H-covered Si(001)-2×1, reaction Si3H8(g) + H* → Si2H5* + SiH4(g) (exchange with a surface group; the molecule's Si atom gives one of its own H atoms to the leaving group, and takes the surface's) at a surface Ge atom next to Si, 2.36 nm² cell by transition-state theory on ωB97M-V//r2SCAN+rVV10 (remark: not checked against measurements) → log10 of the rate constant of crossing the barrier in s⁻¹ (from the adsorbed state, 800 °C) 4.6, log10 of the rate constant of crossing the barrier in s⁻¹ (from the adsorbed state, 1000 °C) 5.9
bare Si(001)(2×1) in a four-dimer periodic model, reaction Ge2H6(g) → GeH3* + GeH3* (dissociative adsorption; the two halves go to facing atoms of two dimer rows) at whichever two nearby dimer atoms give the lowest path (bare Si and bare Si), 1.18 nm² surface cell by transition-state theory on HSE06-D3(BJ)//r2SCAN+rVV10 (remark: r2SCAN+rVV10 missed its lab check on barriers; a spin crossing wasn't calculated; a state with two lone dangling bonds may have a lower, spin-polarized form) → log10 of the rate constant of crossing the barrier in s⁻¹ (from the adsorbed state, 800 °C) 10.0, log10 of the rate constant of crossing the barrier in s⁻¹ (from the adsorbed state, 1000 °C) 10.4
H-covered GaN(0001), with one Si atom in the nearest like top site that isn't bonded to the site, reaction H* + H* → H2(g) (recombinative desorption) at two neighbouring top atoms (Ga-H and Ga-H), 3/4 ML H, 1.05 nm² supercell by transition-state theory on RPBE//r2SCAN+rVV10 (remark: r2SCAN+rVV10 missed its lab check on barriers; the products lie above the transition state) → log10 of the rate constant of crossing the barrier in s⁻¹ (700 °C) 4.1, log10 of the rate constant of crossing the barrier in s⁻¹ (900 °C) 5.8, log10 of the rate constant of crossing the barrier in s⁻¹ (1100 °C) 6.9
otherwise clean Si0.25Ge0.75(001)-2×1 with its in-plane lattice constant fixed to that of Si (strain −3.0%), reaction H* + H* → H2(g) (recombinative desorption) at neighbouring atoms of two dimers in one row (Si-H and Si-H), 2.36 nm² surface cell by transition-state theory on r2SCAN+rVV10 (remark: this method missed its lab check on barriers; a state with two lone dangling bonds may have a lower, spin-polarized form; one random arrangement of the alloy) → log10 of the rate constant of crossing the barrier in s⁻¹ (300 °C) -3.5, log10 of the rate constant of crossing the barrier in s⁻¹ (400 °C) -1.0, log10 of the rate constant of crossing the barrier in s⁻¹ (500 °C) 0.9
bare Ge(100)-p(2×2), buckled-dimer reconstruction, reaction HfCl4 → HfCl3* + Cl* (dissociative adsorption), 1.28 nm² surface cell by transition-state theory on rev-vdW-DF2//r2SCAN+rVV10 (remark: r2SCAN+rVV10 missed its lab check on barriers) → log10 of the rate constant of crossing the barrier in s⁻¹ (from the adsorbed state, 100 °C) 10.1, log10 of the rate constant of crossing the barrier in s⁻¹ (from the adsorbed state, 200 °C) 10.6, log10 of the rate constant of crossing the barrier in s⁻¹ (from the adsorbed state, 300 °C) 11.0, log10 of the rate constant of crossing the barrier in s⁻¹ (from the adsorbed state, 400 °C) 11.2
α-cristobalite SiO2(101) with 4.9 single Si-OH groups per nm², reaction O-H* + RuCp2 → O-Ru(C5H5)* + CpH (first ligand exchange), 1.63 nm² surface cell by transition-state theory on HSE06-D3(BJ)//r2SCAN+rVV10 (remark: r2SCAN+rVV10 missed its lab check on barriers; the products lie above the transition state) → log10 of the rate constant of crossing the barrier in s⁻¹ (from the adsorbed state, 100 °C) -14.6, log10 of the rate constant of crossing the barrier in s⁻¹ (from the adsorbed state, 200 °C) -8.9, log10 of the rate constant of crossing the barrier in s⁻¹ (from the adsorbed state, 300 °C) -5.1, log10 of the rate constant of crossing the barrier in s⁻¹ (from the adsorbed state, 400 °C) -2.5
β-Si3N4(0001) with 6.0 surface NH2 and 6.0 surface NH species per square nanometre, reaction N-H* + Hf(NEtMe)4 → N-Hf(NEtMe)3* + HNEtMe (first ligand exchange), 1.50 nm² surface cell by transition-state theory on r2SCAN+rVV10 (remark: this method missed its lab check on barriers) → log10 of the rate constant of crossing the barrier in s⁻¹ (from the adsorbed state, 100 °C) 1.5, log10 of the rate constant of crossing the barrier in s⁻¹ (from the adsorbed state, 200 °C) 3.7, log10 of the rate constant of crossing the barrier in s⁻¹ (from the adsorbed state, 300 °C) 5.2, log10 of the rate constant of crossing the barrier in s⁻¹ (from the adsorbed state, 400 °C) 6.2
otherwise H-covered 4H-SiC(000-1) with bilayer steps, reaction F* + H* → HF(g) (recombinative desorption) at an atom of a step's edge and the lower terrace's nearest (Si-F and C-H), 2.62 nm² cell by transition-state theory on HSE06-D3(BJ)//r2SCAN+rVV10 with a ωB97M-V cluster correction (remark: r2SCAN+rVV10 missed its lab check on barriers; a state with two lone dangling bonds may have a lower, spin-polarized form; the products lie above the transition state; the saddle may be that of another motion) → log10 of the rate constant of crossing the barrier in s⁻¹ (1100 °C) -3.5, log10 of the rate constant of crossing the barrier in s⁻¹ (1350 °C) -0.8, log10 of the rate constant of crossing the barrier in s⁻¹ (1600 °C) 1.2